formula & space group & case & theory & remark & midgap formation energy [eV] \\
\hline
BaYCuTe3 & Cmcm & substitutional lanthanum impurity at the barium site (La_Ba), growth conditions giving the lowest defect formation energy & r2SCAN+rVV10 with HSE06 band edges & - & 0.40 \\
LaYZn2As2O2 & P4mm & substitutional carbon impurity at the arsenic site (C_As), 1b (0.5 0.5 0.8), allowed μ_i giving the lowest defect E_form & r2SCAN with HSE06 band edges & - & 2.81 \\
Bi2Si2O7 & C2/m & bismuth self-interstitial (Bi_i), growth conditions giving the lowest defect formation energy & r2SCAN with HSE06 band edges & further charges may be stable & 2.02 \\
TlTaS3 & Pnma & tantalum vacancy (V_Ta), growth conditions giving the lowest defect formation energy & r2SCAN with HSE06 band edges & further charges may be stable & 1.13 \\
Ba2MgBi2 & Cmc21 & Al on Mg's site, in the growth that favours it most & r2SCAN+rVV10 with HSE06 band edges & - & 0.37 \\
CdZn2S3 & Cc & substitutional chromium impurity at the zinc site (Cr_Zn), 4a site (0.0, 0.25, 0.5), most favorable growth conditions for the defect & r2SCAN with HSE06 band edges & - & 0.89 \\
BiCoSe & P213 & F on Se's site, in the growth that favours it most & r2SCAN with HSE06 band edges & - & 1.81 \\
Aurivillius-phase strontium bismuth niobium oxide & Cmc2_1 & substitutional lead impurity at the bismuth site (Pb_Bi), growth conditions giving the lowest defect formation energy & r2SCAN with HSE06 band edges & further charges may be stable & 0.46 \\
AgCuCdSiTe4 & I-4 & copper vacancy (V_Cu), growth conditions giving the lowest defect formation energy & r2SCAN+rVV10 with HSE06 band edges & - & -0.22 \\
cubic boron monoarsenide & F-43m & boron antisite on the arsenic site (B_As), growth conditions giving the lowest defect formation energy & r2SCAN with HSE06 band edges & further charges may be stable & 2.23 \\
magnesium metastannate & R3c & substitutional lithium impurity at the magnesium site (Li_Mg), growth conditions giving the lowest defect formation energy & r2SCAN with HSE06 band edges & further charges may be stable & 1.26 \\
Sr4O(SeO3)Se2 & Pm & substitutional sulfur impurity at the oxygen site (S_O), 1b (0.67 0.5 0.33), allowed μ_i giving the lowest defect E_form & r2SCAN with HSE06 band edges & - & 3.34 \\
Mg2Si2AsP3 & C2 & arsenic antisite on the phosphorus site (As_P), Wyckoff position 4c at (0.25, 0.26, 0.71), growth conditions giving the defect its lowest formation energy & r2SCAN with HSE06 band edges & - & 0.01 \\
M'-yttrium orthotantalate & P2/c & yttrium antisite on the tantalum site (Y_Ta), growth conditions giving the lowest defect formation energy & r2SCAN with HSE06 band edges & further charges may be stable & 0.50 \\
AgMgGaSe3 & Cm & substitutional strontium impurity at the silver site (Sr_Ag), growth conditions giving the lowest defect formation energy & r2SCAN+rVV10 with HSE06 band edges & - & 1.63 \\
Ba(ClO3)2·H2O & C2/c & substitutional potassium impurity at the barium site (K_Ba), equilibrated with the crystal's decomposition phases & r2SCAN with HSE06 band edges & further charges may be stable & -0.18 \\